Computed values

Within transition-state theory on r2SCAN+rVV10 (no better than guessing on published processes), the initial uptake of Mo(CO)6 after the inhibitor methanesulfonic acid (100 Pa; a full layer wherever it stays) on bare molybdenum(110) versus amorphous SiO₂, OH coverage 4.1 nm⁻² (10 Pa precursor partial pressure) (remark: this method missed its lab check on sticking probabilities; first steps on ideal surfaces, not a film's selectivity; one patch of a glass that a learned potential made; the slab has a lower form; this approach missed its lab check on selectivity; uptake on Mo(110) may be too low) is found to have a log10 of the uptake selectivity for Mo(110) over SiO₂ (ratio of rates) at 150 °C of -2.5 and a log10 of the uptake selectivity for Mo(110) over SiO₂ (ratio of rates) at 250 °C of -2.8.